rutile GeO2 (P42/mnm), vanadium (V, which isn't a vacancy) on Ge's site, charge +1, atom: O with 1 V at 1.85 Å and 2 Ge at 1.92 to 1.95 Å, 1.9 Å from the defect by r²SCAN -> QTAIM atomic charge of O in the ground state -1.16 e, shift in the QTAIM atomic charge of O from its value in the defect-free crystal 0.13 e
bare (110)-oriented tantalum surface, O atom (in C5O5W; bonded to C, and to 3 Ta of the surface; one of 3 alike) of reacted W(CO)6 (split into C5O5W (on Ta) and CO (on Ta)), θ = 0.81 nm⁻² by r²SCAN on r²SCAN+rVV10 geometries (remark: other products may be lower) -> atoms-in-molecules (AIM) charge on O in the ground state -1.20 e, final-state partial charge on O from Bader analysis, including the charge of the core hole -0.78 e, extra electrons in the adsorbate's Bader volumes with the core hole relative to the ground state (overestimate of charge transfer) 0.74, spread of initial-state O 1s binding-energy shifts over like sites (maximum minus minimum) 0.11 eV
α-cristobalite SiO$_2$(101) with 4.9 Q³ silanols/nm², surface O atom (bonded to H and Si, and to Ga of the adsorbate; donating an H bond to O; 0.1 Å below the adsorbate-free surface's top heavy atom) beside the adsorbed product of the step O-GaEt2* + NH3 → O-GaEt(NH2)* + C2H6 (earlier: GaEt3 binds at O-H and loses Et as C2H6), θ = 0.61 nm⁻² by r²SCAN on r²SCAN+rVV10 geometries (remark: the product may have lower forms) -> atoms-in-molecules (AIM) charge on O in the ground state -1.47 e, final-state partial charge on O from Bader analysis, including the charge of the core hole -0.94 e
fluorinated (111) surface of cubic bixbyite Y$_2$O$_3$ with 3.1 bridging F atoms per nm², O atom (in ClMoO2; bonded to Mo, and to Y of the surface) of reacted MoO2Cl2 (split into ClMoO2 (on O and Y) and Cl (on Y)), θ = 0.52 nm⁻² by r²SCAN on r²SCAN+rVV10 geometries (remark: other products may be lower) -> atoms-in-molecules (AIM) charge on O in the ground state -0.90 e